Relaxed structures from a DFT study of Zn2SnO4 (P4122) with Mo on 12.5% of the Sn sites (1.5×10²¹ cm⁻³); periodic array of neutral dopants, at the undoped r2SCAN lattice

They can include metastable forms, forms that only their symmetry keeps from distorting, and reference structures, such as a clean host or a free molecule. Many lattices were held, and may come from another functional.

A doped cell (1 Mo, 32 O, 7 Sn and 16 Zn atoms, net moment 2 μB), relaxed in r2SCAN on the undoped crystal's lattice:
56
Lattice="6.133 6.133 0 -6.133 6.133 0 0 6.133 8.6148" pbc="T T T"
Zn 0.007 1.39 0.002
O -1.621 6.214 0.028
Zn -0.009 7.525 0.002
Mo -3.068 7.551 0
Sn 3.065 7.568 0.001
O -1.58 2.939 0.082
O 4.572 6.199 0.056
O -1.637 9.061 0.082
Zn 1.551 4.574 1.073
Zn 1.55 10.709 1.092
O -0.053 1.571 2.084
O -2.913 7.682 2.089
O -0.064 7.7 2.074
O 3.207 7.713 2.07
Sn -1.433 3.071 2.154
O -2.931 4.559 2.239
O -0.074 4.582 2.195
Zn -1.405 6.147 2.166
Sn -1.457 9.193 2.152
O -2.939 10.692 2.239
O -0.072 10.695 2.203
Zn -1.377 12.267 2.157
Zn -4.564 7.686 3.219
Zn 1.55 7.691 3.221
O -1.579 9.338 4.228
O 4.559 9.338 4.225
Zn -0.002 4.75 4.308
O -1.562 6.072 4.269
O 1.558 6.072 4.348
Sn -3.07 10.835 4.306
Sn 3.066 10.836 4.311
Zn -0.002 10.873 4.308
O -1.563 12.204 4.253
O -4.564 9.338 4.391
O 1.575 9.338 4.387
O 1.558 12.206 4.363
Zn -1.555 7.691 5.395
Zn -1.573 13.818 5.395
O -6.066 10.714 6.421
O -3.208 10.692 6.378
O 0.068 10.694 6.413
O 2.933 10.693 6.377
Zn 1.4 6.146 6.451
O 0.059 7.699 6.541
O 2.91 7.682 6.526
Sn 1.451 9.192 6.464
Zn 1.373 12.267 6.46
O 0.047 13.836 6.534
O 2.922 13.846 6.546
Sn 1.427 15.336 6.462
Zn -1.555 10.708 7.523
Zn 4.575 10.707 7.543
O 1.63 9.061 8.534
O 1.575 15.204 8.535
O -4.518 12.347 8.586
O 1.556 12.331 8.561
